Simulation summary

* niobium oxide phosphate (Pnma): HSE06 computed E_gap 4.85 eV
* Bi2 In1 Sn1 (P4/mmm): r2SCAN+rVV10 average Bader charge of In 0.22 e, average Bader charge of Sn 0.08 e, average Bader charge of Bi -0.15 e
* Fr1 S3 Sn1 (P-1): r2SCAN+rVV10 hole eff. mass (22° from bc-plane normal) 2.6 m₀, m*h (17° off [11−1]) 5.8 m₀, m*h (14° off [1−1−1]) 22 m₀
* Co1 Lu1 Si1 (Pnma): r2SCAN number of electrons in occupied 3p states per Si atom 3.1, occupied Si 3p band centre relative to EF -3.17 eV
* Fe1 Sc2 (I4/mmm): r2SCAN shortest Sc–Fe bond length 2.66 angstrom
* Ba1 Ca1 Mg2 Ni1 (P4/mmm): r2SCAN G 18.3 GPa, Young's modulus 45.7 GPa, Poisson coefficient 0.25, mass density 3.27 g/cm³, bulk modulus 30.5 GPa, AU 0.41
* Li2 Sb1 Sc1 Se4 (P2/m): r2SCAN shifted to the HSE06 gap computed absorption edge offset above Eg 0.45 eV, photon energy at which the direct absorption coefficient reaches 10 μm⁻¹ 2.44 eV, direct absorption coefficient at 589 nm 0.25 per μm, ideal solar cell efficiency for a 0.5 μm thick absorber with direct absorption only 15.2 %
* NH4Te2·NH3 (P1): r2SCAN+rVV10 average Bader charge of N -1.18 e, average Bader charge of H 0.44 e, average Bader charge of Te -0.34 e